Relaxed structures from a DFT study of an O vacancy near the interface of GeO2 on Ge(110)

They can include metastable forms and reference structures, such as a clean host or a free molecule. Learned potentials proposed many of the starting structures, and made any amorphous part.

A periodic cell (Ge127H4O70, charge +2), relaxed in r2SCAN:
201
Lattice="11.3532 0 0 0 12.0419 0 -0.2367 0.3268 27.2834" pbc="T T T"
Ge 2.804 2.107 0.709
Ge 1.317 0.163 0.756
Ge 8.463 6.094 0.814
Ge 2.619 6.192 0.767
Ge 2.648 10.09 0.811
Ge 8.404 10.079 0.792
Ge 7.063 0.06 0.938
Ge 7.304 3.929 0.89
Ge 1.341 4.087 0.876
Ge 8.65 1.878 0.962
Ge 7.046 8.078 1.024
Ge 1.211 8.156 1.142
Ge 4.241 2.095 2.746
Ge 4.229 6.087 2.723
Ge 5.702 4.074 2.792
Ge 4.157 10.101 2.817
Ge 9.814 10.114 2.835
Ge 5.584 0.052 2.86
Ge -0.024 4.093 2.922
Ge 9.868 6.077 2.867
Ge 0 12.06 2.866
Ge 9.998 2.042 2.952
Ge 5.612 8.107 2.974
Ge 11.209 8.11 3.109
Ge 2.799 2.075 4.789
Ge 2.823 6.077 4.807
Ge 7.01 0.069 4.859
Ge 8.451 2.069 4.865
Ge 1.4 4.087 4.894
Ge 7.021 4.073 4.869
Ge 8.435 6.075 4.878
Ge 2.794 10.076 4.865
Ge 8.436 10.121 4.868
Ge 1.403 12.081 4.872
Ge 1.383 8.073 4.987
Ge 7.033 8.097 4.962
Ge 4.181 2.068 6.848
Ge 9.876 2.073 6.865
Ge -0.057 4.082 6.878
Ge 5.611 4.069 6.881
Ge 4.211 6.085 6.862
Ge 9.862 6.074 6.894
Ge 4.21 10.086 6.864
Ge 9.872 10.093 6.867
Ge 5.604 12.112 6.856
Ge 11.29 12.106 6.865
Ge 5.627 8.086 6.965
Ge 11.282 8.076 6.951
Ge 2.749 10.086 8.839
Ge 7.046 12.107 8.828
Ge 2.743 2.067 8.866
Ge 8.46 2.073 8.87
Ge 1.351 4.092 8.886
Ge 7.029 4.068 8.892
Ge 2.777 6.087 8.88
Ge 8.456 6.072 8.927
Ge 1.339 8.071 8.942
Ge 8.453 10.09 8.884
Ge 1.333 12.096 8.891
Ge 7.042 8.073 8.975
Ge 4.205 10.077 10.795
Ge 5.594 12.099 10.785
Ge 4.164 2.052 10.88
Ge 9.888 2.104 10.866
Ge -0.061 4.104 10.893
Ge 5.573 4.059 10.877
Ge 4.175 6.071 10.92
Ge 9.862 10.072 10.895
Ge -0.089 12.099 10.916
Ge 9.826 6.08 10.983
Ge -0.069 8.081 10.961
Ge 5.603 8.074 10.989
Ge 7.133 12.113 12.665
Ge 8.433 2.114 12.829
Ge 2.857 10.11 12.805
Ge 2.748 2.033 12.917
Ge 1.332 4.05 12.906
Ge 6.878 4.055 12.94
Ge 2.749 6.075 12.949
Ge 1.408 8.113 12.939
Ge 8.448 10.051 12.896
Ge 1.359 12.053 12.91
Ge 8.318 6.056 12.985
Ge 6.949 8.1 13.085
Ge 5.829 0.232 14.65
Ge 4.378 10.307 14.726
Ge 9.826 1.974 14.841
Ge 11.17 4.021 14.843
Ge 9.831 6.06 14.914
Ge -0.111 8.04 14.867
Ge 9.823 10.015 14.912
Ge -0.122 11.986 14.886
Ge 4.157 1.989 14.956
Ge 5.391 4.132 14.976
Ge 4.037 6.197 15.069
Ge 5.485 8.188 15.179
O 3.069 10.621 15.9
O 7.084 0.231 15.98
H 8.927 9.973 16.149
O 0.939 4.028 16.244
O 6.713 4.155 16.181
O 3.192 1.495 16.432
O 2.966 6.183 16.521
O 9.003 6.292 16.497
O 0.563 7.896 16.528
O 0.746 11.883 16.478
Ge 8.336 1.302 16.662
Ge 2.459 11.989 16.737
O 6.174 8.172 16.852
H 6.3 11.476 17.055
Ge 1.949 7.311 17.372
O 5.616 10.942 17.538
O 9.277 12.191 17.661
O 2.893 8.728 17.757
O 0.131 1.93 17.908
Ge 0.449 3.634 17.864
Ge 6.793 3.778 17.88
O 7.574 2.225 17.959
Ge 9.207 5.782 18.146
Ge 6.156 9.396 18.113
O 10.458 4.599 18.404
O 2.749 11.504 18.512
O 5.191 3.634 18.584
O 7.718 5.019 18.683
Ge 10.438 0.824 18.762
O 7.734 9.365 18.85
O 1.815 3.864 18.913
O 1.379 6.687 18.911
Ge 3.339 9.736 19.059
O 9.492 7.12 19.256
O 4.954 9.279 19.431
O 0.021 11.565 19.496
Ge 1.972 5.33 19.832
O 9.724 1.804 19.99
Ge 8.273 8.143 19.975
O 3.684 5.573 20.113
Ge 1.648 11.606 20.051
Ge 4.697 4.136 20.18
O 6.849 7.183 20.339
O 2.309 10.021 20.463
O 3.641 3.071 21.044
O 1.952 0.867 21.125
O 6.189 4.388 21.062
O 0.935 5.035 21.237
O 7.443 0.992 21.413
O 8.766 8.954 21.45
O 4.66 0.466 21.636
Ge 9.046 1.64 21.563
Ge 6.701 5.972 21.563
Ge 3.371 1.593 21.889
O 9.059 3.312 22.028
O 6.319 10.464 22.085
Ge 6.232 12.196 22.347
O -0.091 7.452 22.367
O 8.235 5.881 22.461
O 10.188 0.829 22.586
O 5.366 6.509 22.561
Ge 0.65 5.918 22.681
Ge 7.699 9.582 22.705
O -0.094 10.33 22.812
Ge 8.858 4.464 23.261
O 2.915 1.904 23.544
O 2.189 6.24 23.455
Ge 0.053 8.769 23.541
O 8.522 10.826 23.594
Ge 10.14 11.458 23.581
O 10.714 4.82 23.735
O 7.187 8.331 23.786
O 6.297 0.752 23.986
Ge 5.759 7.366 24.014
O 4.797 3.813 24.297
O 1.548 8.727 24.483
O 7.813 3.943 24.557
O 4.359 8.283 24.555
O 10.04 8.487 24.618
Ge 3.289 3.061 24.815
O -0.097 2.288 24.928
O 1.945 4.202 24.957
Ge 2.04 7.11 24.993
H 3.904 12.201 25.029
Ge 0.23 3.967 25.23
Ge 6.195 4.455 25.162
O 6.234 6.191 25.205
O 10.612 11.7 25.229
Ge 5.375 12.105 25.335
O 0.428 6.465 25.526
O 5.899 10.425 25.509
Ge 10.425 7.519 26.029
Ge 4.697 9.255 26.014
Ge 10.831 1.108 26.218
O 3.373 2.276 26.368
O 3.071 6.812 26.359
O 9.114 6.503 26.513
O 3.293 10.13 26.549
O 9.272 1.736 26.739
O 5.863 0.869 26.793
O 5.958 3.958 26.792
H 9.027 10.407 26.815
O -0.217 4.236 26.894
O 5.434 8.198 27.163
O 10.961 8.62 27.251

A periodic cell (Ge127H4O70, charge +1, net moment 1 μB), relaxed in r2SCAN:
201
Lattice="11.3532 0 0 0 12.0419 0 -0.2367 0.3268 27.2834" pbc="T T T"
Ge 2.759 2.108 0.688
Ge 8.451 6.128 0.74
Ge 1.317 0.14 0.849
Ge 2.6 6.177 0.803
Ge 2.639 10.085 0.803
Ge 8.39 10.128 0.788
Ge 7.068 0.129 0.906
Ge 8.629 1.964 0.941
Ge 7.223 3.991 0.863
Ge 1.312 4.078 0.89
Ge 7.051 8.119 1.026
Ge 1.169 8.147 1.052
Ge 4.238 2.117 2.707
Ge 4.228 6.104 2.73
Ge 5.572 0.069 2.822
Ge 5.7 4.096 2.814
Ge 9.866 6.102 2.814
Ge 4.152 10.103 2.804
Ge 9.804 10.146 2.83
Ge -0.023 0.05 2.91
Ge 9.98 2.09 2.942
Ge -0.022 4.122 2.938
Ge 5.618 8.119 2.977
Ge 11.207 8.144 3.05
Ge 7.009 0.087 4.827
Ge 2.811 2.097 4.765
Ge 2.832 6.101 4.799
Ge 8.454 6.096 4.847
Ge 1.411 0.066 4.882
Ge 8.454 2.086 4.857
Ge 1.412 4.109 4.898
Ge 7.037 4.095 4.869
Ge 1.385 8.096 4.936
Ge 2.801 10.098 4.851
Ge 8.436 10.14 4.858
Ge 7.046 8.11 4.955
Ge 5.621 0.09 6.837
Ge 4.201 2.09 6.822
Ge 9.897 2.088 6.848
Ge 4.23 6.105 6.839
Ge 4.229 10.104 6.844
Ge 9.891 10.114 6.844
Ge -0.039 0.082 6.868
Ge -0.036 4.097 6.878
Ge 5.631 4.09 6.871
Ge 9.887 6.092 6.864
Ge -0.051 8.098 6.908
Ge 5.647 8.103 6.956
Ge 2.777 2.086 8.846
Ge 2.805 6.102 8.845
Ge 2.784 10.101 8.823
Ge 7.076 12.126 8.808
Ge 8.496 2.088 8.852
Ge 1.379 4.107 8.882
Ge 7.066 4.083 8.868
Ge 8.492 6.088 8.902
Ge 1.37 8.088 8.895
Ge 8.483 10.107 8.86
Ge 1.37 12.113 8.878
Ge 7.078 8.089 8.955
Ge 9.933 2.116 10.845
Ge 5.625 4.075 10.85
Ge 4.257 10.086 10.77
Ge 5.633 12.116 10.772
Ge 4.207 2.073 10.854
Ge -0.018 4.119 10.899
Ge 4.223 6.083 10.862
Ge -0.022 8.094 10.914
Ge 9.908 10.087 10.858
Ge -0.044 12.11 10.894
Ge 9.87 6.095 10.959
Ge 5.653 8.084 10.97
Ge 7.178 12.126 12.653
Ge 8.489 2.119 12.807
Ge 2.929 10.115 12.785
Ge 2.786 2.049 12.885
Ge 1.38 4.072 12.919
Ge 6.943 4.065 12.906
Ge 2.82 6.088 12.88
Ge 1.468 8.124 12.878
Ge 8.496 10.07 12.852
Ge 1.428 12.053 12.866
Ge 8.385 6.072 12.975
Ge 7.014 8.113 13.062
Ge 5.885 0.253 14.649
Ge 4.45 10.306 14.72
Ge 9.904 1.951 14.801
Ge -0.05 8.071 14.793
Ge -0.037 11.986 14.83
Ge 4.197 1.988 14.909
Ge 11.22 4.021 14.872
Ge 5.459 4.112 14.926
Ge 9.902 6.078 14.917
Ge 9.881 10.034 14.851
Ge 4.154 6.21 14.955
Ge 5.582 8.202 15.168
O 3.134 10.572 15.902
O 7.069 0.36 16.037
O 6.794 4.036 16.111
H 8.999 9.999 16.1
O 0.909 4.034 16.329
O 2.963 6.182 16.296
O 3.265 1.471 16.398
O 0.734 8.127 16.405
O 0.815 11.916 16.426
O 9.106 6.378 16.499
Ge 8.475 1.27 16.647
Ge 2.525 11.967 16.699
O 6.257 8.163 16.846
H 6.355 11.49 17.067
Ge 2.029 7.322 17.212
O 5.676 10.902 17.488
O 9.257 12.118 17.731
Ge 6.939 3.745 17.824
O 3.082 8.596 17.777
O -0.057 1.922 17.862
O 7.991 2.37 17.934
Ge 0.338 3.608 17.92
Ge 6.229 9.381 18.121
Ge 9.2 5.84 18.154
O 10.349 4.571 18.446
O 2.792 11.463 18.465
O 5.419 3.304 18.569
O 7.638 5.15 18.576
O 1.391 6.515 18.614
Ge 10.391 0.794 18.846
O 7.782 9.348 18.895
O 1.669 3.724 19.029
Ge 3.407 9.715 19.027
O 9.525 7.148 19.277
O 5.027 9.318 19.443
O 0.062 11.523 19.441
Ge 2.149 5.289 19.612
O 3.899 5.442 19.564
Ge 4.822 4.029 20.041
Ge 8.307 8.138 20.049
Ge 1.682 11.581 20.006
O 9.86 1.731 20.192
O 6.915 7.152 20.414
O 2.349 9.992 20.414
O 1.991 0.876 21.022
O 3.701 3.071 20.955
O 6.19 4.397 21.044
O 1.598 5.5 21.239
O 7.508 0.742 21.318
O 8.803 8.95 21.517
O 4.663 0.453 21.626
Ge 6.674 5.954 21.646
Ge 8.981 1.607 21.68
Ge 3.384 1.613 21.836
Ge 2.109 7.001 22.035
O 8.666 3.237 22.129
O 0.558 7.841 22.25
O 6.299 10.378 22.176
Ge 6.237 12.125 22.317
O 5.295 6.603 22.526
O 8.059 5.774 22.704
Ge 7.717 9.531 22.788
O 10.055 0.952 22.881
O 0.011 10.513 22.993
O 2.828 1.9 23.458
Ge 8.6 4.296 23.498
O 2.688 6.426 23.608
Ge 0.234 8.895 23.592
O 8.533 10.778 23.669
Ge 10.112 11.494 23.741
O 6.365 0.776 23.916
O 7.189 8.275 23.854
Ge 5.688 7.392 24.03
O 10.175 4.559 24.202
O 4.547 3.853 24.329
O 10.12 8.396 24.444
O 4.405 8.461 24.566
O 7.418 3.771 24.676
Ge 3.03 3.079 24.757
O 1.732 4.256 24.833
O 1.558 8.754 24.759
H 3.973 12.294 24.976
O 0.154 2.152 25.149
Ge 2.028 7.066 25.077
Ge 5.903 4.458 25.245
O 6.04 6.194 25.232
Ge 0.045 3.909 25.272
Ge 5.44 12.212 25.301
O 10.502 11.638 25.422
O 0.428 6.389 25.521
O 5.981 10.549 25.576
Ge 10.418 7.459 25.903
Ge 4.752 9.386 26.026
O 3.206 2.273 26.305
Ge 10.842 1.053 26.358
O 9.04 6.542 26.419
O 3.08 6.778 26.436
O 3.381 10.307 26.587
O 5.922 1.017 26.743
O 9.304 1.829 26.754
H 9.034 10.419 26.831
O 5.691 4.081 26.926
O 11.088 4.229 26.978
O 5.418 8.297 27.191
O 10.896 8.542 27.189

A periodic cell (Ge127H4O70, charge +1, net moment 1 μB), relaxed in r2SCAN:
201
Lattice="11.3532 0 0 0 12.0419 0 -0.2367 0.3268 27.2834" pbc="T T T"
Ge 1.323 0.17 0.747
Ge 2.819 2.106 0.704
Ge 8.461 6.091 0.823
Ge 2.631 6.182 0.76
Ge 2.654 10.094 0.791
Ge 8.41 10.079 0.785
Ge 7.071 0.061 0.936
Ge 7.307 3.928 0.892
Ge 1.348 4.079 0.888
Ge 8.657 1.88 0.966
Ge 7.046 8.081 1.017
Ge 1.226 8.149 1.126
Ge 4.247 2.096 2.739
Ge 4.236 6.089 2.718
Ge 5.707 4.075 2.792
Ge 4.155 10.105 2.811
Ge 9.82 10.118 2.827
Ge 5.589 0.052 2.857
Ge -0.02 4.098 2.928
Ge 9.874 6.085 2.868
Ge 0.007 12.064 2.859
Ge 10.003 2.046 2.954
Ge 5.615 8.112 2.97
Ge 11.222 8.117 3.095
Ge 2.802 2.081 4.776
Ge 2.827 6.085 4.802
Ge 7.013 0.073 4.859
Ge 8.455 2.074 4.867
Ge 1.403 4.094 4.898
Ge 7.028 4.082 4.866
Ge 8.44 6.087 4.878
Ge 2.8 10.085 4.867
Ge 8.441 10.126 4.861
Ge 1.405 12.087 4.867
Ge 1.387 8.082 4.98
Ge 7.033 8.105 4.96
Ge 4.183 2.079 6.827
Ge 9.876 2.082 6.869
Ge -0.058 4.094 6.881
Ge 5.615 4.081 6.875
Ge 4.212 6.096 6.857
Ge 9.864 6.09 6.895
Ge 11.288 8.09 6.944
Ge 4.209 10.098 6.875
Ge 9.873 10.103 6.861
Ge -0.061 12.115 6.86
Ge 5.607 12.122 6.859
Ge 5.627 8.098 6.967
Ge 2.743 2.083 8.835
Ge 7.046 12.118 8.834
Ge 8.46 2.085 8.874
Ge 1.345 4.106 8.889
Ge 7.034 4.085 8.886
Ge 2.775 6.1 8.872
Ge 8.456 6.092 8.927
Ge 1.341 8.088 8.938
Ge 2.753 10.103 8.86
Ge 8.453 10.102 8.877
Ge 1.331 12.111 8.886
Ge 7.036 8.09 8.98
Ge 4.174 2.075 10.826
Ge 4.197 10.1 10.834
Ge 5.596 12.114 10.794
Ge 9.876 2.115 10.879
Ge -0.075 4.12 10.898
Ge 5.582 4.084 10.867
Ge 4.173 6.088 10.908
Ge 9.857 10.089 10.887
Ge -0.092 12.113 10.909
Ge 9.823 6.106 10.986
Ge -0.066 8.103 10.954
Ge 5.596 8.095 10.998
Ge 7.114 12.127 12.695
Ge 2.752 2.054 12.83
Ge 8.422 2.127 12.848
Ge 1.331 4.064 12.9
Ge 6.89 4.086 12.932
Ge 2.743 6.092 12.927
Ge 1.41 8.139 12.928
Ge 2.864 10.14 12.867
Ge 8.435 10.067 12.884
Ge 1.358 12.078 12.894
Ge 8.318 6.099 12.993
Ge 6.925 8.13 13.105
Ge 5.819 0.237 14.696
Ge 4.146 2.013 14.845
Ge 11.158 4.032 14.838
Ge 9.808 1.985 14.864
Ge 5.384 4.14 14.939
Ge 9.852 6.088 14.915
Ge -0.088 8.077 14.868
Ge 9.824 10.037 14.884
Ge 4.327 10.349 14.861
Ge -0.13 12.012 14.862
Ge 4.041 6.208 15.034
Ge 5.444 8.213 15.214
O 7.063 0.269 16.019
O 3.057 10.672 16.049
H 8.925 9.996 16.119
O 3.005 1.6 16.161
O 6.69 4.085 16.162
O 0.871 4.127 16.273
O 0.708 11.873 16.435
O 2.948 6.184 16.459
O 9.027 6.298 16.5
O 0.693 8.064 16.477
Ge 8.35 1.289 16.709
Ge 2.41 12.112 16.779
O 6.071 8.1 16.895
H 6.331 11.388 17.138
Ge 1.989 7.335 17.36
O 5.592 10.869 17.527
O -0.046 1.939 17.731
O 9.245 12.141 17.698
Ge 0.359 3.613 17.852
Ge 6.775 3.762 17.873
O 7.628 2.253 18.001
O 2.962 8.628 18.006
Ge 9.177 5.778 18.154
Ge 6.064 9.331 18.17
O 10.37 4.551 18.451
O 2.725 12.203 18.489
O 5.174 3.588 18.576
O 7.646 5.062 18.642
Ge 10.498 0.742 18.729
O 1.277 6.545 18.777
O 7.719 9.313 18.774
O 1.715 3.745 18.936
O 9.484 7.107 19.268
O 0.131 11.537 19.442
O 5.078 9.155 19.606
Ge 3.365 8.794 19.735
Ge 1.914 5.258 19.766
Ge 8.256 8.151 19.947
Ge 1.831 11.651 19.882
O 9.846 1.744 19.994
O 3.63 5.541 20.017
Ge 4.658 4.107 20.161
O 6.868 7.149 20.341
O 2.427 10.121 20.459
O 6.148 4.375 21.049
O 3.581 3.108 21.071
O 1.959 0.785 21.179
O 0.898 5.022 21.202
O 7.519 0.944 21.391
O 8.743 8.983 21.418
Ge 9.115 1.613 21.537
O 4.724 0.583 21.64
Ge 6.696 5.944 21.553
Ge 3.333 1.589 21.875
O 9.063 3.296 21.987
O 6.303 10.497 22.133
O -0.087 7.451 22.347
Ge 6.266 12.239 22.343
O 8.218 5.846 22.469
Ge 0.63 5.902 22.643
O 5.363 6.504 22.551
O 10.2 0.856 22.658
Ge 7.696 9.599 22.691
O -0.083 10.317 22.845
Ge 8.861 4.425 23.241
O 2.169 6.2 23.433
Ge 0.051 8.748 23.543
O 2.908 1.916 23.551
O 8.548 10.8 23.614
Ge 10.156 11.453 23.598
O 10.713 4.812 23.718
O 7.199 8.328 23.762
O 6.37 0.771 23.995
Ge 5.777 7.362 23.998
O 4.803 3.818 24.303
O 4.38 8.282 24.545
O 1.536 8.671 24.502
O 7.823 3.915 24.551
O 10.04 8.431 24.614
Ge 3.293 3.059 24.814
O -0.091 2.322 24.939
O 1.962 4.214 25.012
Ge 2.03 7.048 24.982
H 3.95 12.216 24.988
Ge 0.237 4.006 25.247
Ge 6.211 4.449 25.152
O 6.258 6.186 25.189
O 10.625 11.708 25.248
Ge 5.417 12.117 25.314
O 0.422 6.398 25.535
O 5.922 10.431 25.509
Ge 10.425 7.477 26.027
Ge 4.711 9.264 25.995
Ge 10.841 1.13 26.213
O 3.074 6.784 26.344
O 3.391 2.275 26.37
O 9.112 6.472 26.523
O 3.308 10.141 26.534
O 9.275 1.734 26.745
O 5.872 0.869 26.792
O 5.971 3.965 26.788
H 9.033 10.404 26.808
O -0.219 4.219 26.922
O 5.432 8.207 27.159
O 10.971 8.584 27.238

A periodic cell (Ge127H4O70, charge +2, net moment 2 μB), relaxed in r2SCAN:
201
Lattice="11.3532 0 0 0 12.0419 0 -0.2367 0.3268 27.2834" pbc="T T T"
Ge 2.76 2.107 0.677
Ge 8.45 6.129 0.727
Ge 1.313 0.144 0.836
Ge 2.597 6.18 0.795
Ge 2.635 10.085 0.788
Ge 8.389 10.13 0.778
Ge 7.063 0.135 0.893
Ge 8.63 1.966 0.934
Ge 7.218 3.994 0.852
Ge 1.308 4.081 0.88
Ge 7.045 8.125 1.018
Ge 1.159 8.15 1.044
Ge 4.237 2.123 2.697
Ge 4.222 6.11 2.725
Ge 5.571 0.064 2.813
Ge 5.702 4.096 2.809
Ge 9.861 6.109 2.809
Ge 4.145 10.105 2.793
Ge 9.799 10.152 2.821
Ge -0.021 0.048 2.898
Ge 9.979 2.096 2.937
Ge -0.019 4.121 2.933
Ge 5.62 8.117 2.975
Ge 11.208 8.143 3.049
Ge 7.005 0.092 4.817
Ge 2.817 2.093 4.756
Ge 2.835 6.099 4.797
Ge 8.459 6.091 4.845
Ge 2.802 10.093 4.843
Ge 1.406 0.073 4.875
Ge 8.458 2.081 4.853
Ge 1.409 4.116 4.896
Ge 7.033 4.1 4.867
Ge 1.379 8.101 4.937
Ge 8.441 10.135 4.856
Ge 7.041 8.116 4.955
Ge 5.625 0.082 6.833
Ge 4.198 2.094 6.818
Ge 9.894 2.091 6.848
Ge 4.225 6.11 6.841
Ge 4.223 10.109 6.84
Ge 9.888 10.119 6.845
Ge -0.032 4.091 6.879
Ge 5.633 4.085 6.871
Ge 9.882 6.097 6.868
Ge -0.048 8.093 6.916
Ge -0.033 12.117 6.867
Ge 5.648 8.098 6.96
Ge 2.783 2.078 8.847
Ge 2.789 10.094 8.827
Ge 7.072 12.129 8.808
Ge 8.499 2.082 8.855
Ge 1.379 4.109 8.885
Ge 7.061 4.085 8.872
Ge 2.809 6.096 8.852
Ge 8.493 6.081 8.908
Ge 1.367 8.091 8.903
Ge 8.486 10.102 8.867
Ge 1.369 12.115 8.881
Ge 7.072 8.094 8.962
Ge 4.255 10.088 10.776
Ge 5.638 12.109 10.778
Ge 4.204 2.073 10.861
Ge 9.932 2.115 10.85
Ge -0.014 4.111 10.904
Ge 5.627 4.068 10.858
Ge 4.221 6.083 10.871
Ge -0.019 8.088 10.928
Ge 9.905 10.087 10.866
Ge -0.039 12.102 10.901
Ge 9.867 6.095 10.967
Ge 5.656 8.077 10.983
Ge 7.178 12.125 12.66
Ge 8.494 2.112 12.816
Ge 2.936 10.109 12.796
Ge 2.787 2.041 12.893
Ge 1.378 4.069 12.926
Ge 6.942 4.061 12.915
Ge 2.82 6.08 12.888
Ge 1.471 8.124 12.888
Ge 8.497 10.063 12.864
Ge 1.427 12.049 12.876
Ge 8.387 6.064 12.984
Ge 7.014 8.109 13.075
Ge 5.887 0.249 14.66
Ge 4.456 10.3 14.735
Ge 9.901 1.949 14.815
Ge -0.046 8.069 14.806
Ge -0.038 11.982 14.844
Ge 4.195 1.982 14.92
Ge 11.22 4.014 14.882
Ge 5.46 4.104 14.938
Ge 9.905 6.076 14.926
Ge 9.881 10.031 14.863
Ge 4.15 6.203 14.965
Ge 5.582 8.19 15.183
O 3.122 10.566 15.893
O 7.066 0.362 16.045
O 6.798 4.029 16.114
H 8.998 9.988 16.11
O 0.91 4.029 16.333
O 2.951 6.179 16.293
O 3.266 1.459 16.403
O 0.738 8.131 16.412
O 0.816 11.911 16.434
O 9.103 6.378 16.5
Ge 8.472 1.268 16.662
Ge 2.526 11.956 16.711
O 6.255 8.14 16.855
H 6.349 11.474 17.073
Ge 2.028 7.319 17.223
O 5.664 10.87 17.457
O 9.256 12.113 17.736
Ge 6.938 3.745 17.832
O 3.089 8.589 17.782
O -0.069 1.919 17.853
O 7.989 2.37 17.946
Ge 0.334 3.602 17.926
Ge 6.228 9.366 18.126
Ge 9.198 5.841 18.158
O 10.339 4.565 18.437
O 2.796 11.453 18.47
O 5.414 3.307 18.566
O 7.634 5.156 18.575
O 1.384 6.505 18.616
Ge 10.393 0.789 18.85
O 7.784 9.348 18.89
O 1.661 3.716 19.036
Ge 3.409 9.706 19.037
O 9.529 7.15 19.276
O 0.066 11.516 19.437
O 5.03 9.315 19.451
Ge 2.143 5.281 19.618
O 3.892 5.441 19.562
Ge 4.818 4.03 20.041
Ge 8.312 8.141 20.049
Ge 1.682 11.574 20.013
O 9.869 1.728 20.195
O 6.916 7.158 20.41
O 2.35 9.986 20.421
O 1.99 0.874 21.023
O 3.697 3.073 20.956
O 6.19 4.4 21.038
O 1.593 5.496 21.245
O 7.509 0.748 21.314
O 8.806 8.954 21.516
O 4.662 0.454 21.624
Ge 6.673 5.957 21.639
Ge 8.981 1.612 21.679
Ge 3.383 1.614 21.833
Ge 2.109 7 22.032
O 8.669 3.244 22.123
O 0.561 7.844 22.247
O 6.3 10.381 22.173
Ge 6.238 12.128 22.31
O 5.294 6.603 22.522
O 8.055 5.781 22.702
Ge 7.717 9.533 22.785
O 10.047 0.96 22.89
O 0.011 10.519 22.989
O 2.826 1.9 23.457
Ge 8.602 4.303 23.491
O 2.689 6.429 23.608
Ge 0.235 8.901 23.585
O 8.531 10.776 23.673
Ge 10.108 11.496 23.735
O 6.369 0.777 23.911
O 7.187 8.28 23.856
Ge 5.688 7.394 24.024
O 10.174 4.571 24.202
O 4.549 3.853 24.324
O 10.12 8.398 24.438
O 4.404 8.463 24.563
Ge 3.031 3.083 24.748
O 7.423 3.779 24.677
O 1.736 4.262 24.84
O 1.551 8.759 24.763
H 3.973 12.294 24.972
O 0.154 2.158 25.14
Ge 2.027 7.073 25.073
Ge 5.905 4.463 25.235
O 6.031 6.199 25.234
Ge 0.045 3.916 25.263
Ge 5.441 12.214 25.292
O 10.499 11.639 25.419
O 0.432 6.391 25.532
O 5.983 10.554 25.587
Ge 10.417 7.461 25.893
Ge 4.749 9.389 26.018
Ge 10.84 1.058 26.342
O 3.207 2.277 26.3
O 9.037 6.545 26.412
O 3.078 6.794 26.437
O 3.377 10.312 26.578
O 5.921 1.022 26.736
O 9.305 1.832 26.752
H 9.037 10.434 26.823
O 5.692 4.08 26.919
O 11.086 4.224 26.974
O 5.402 8.307 27.2
O 10.881 8.539 27.193
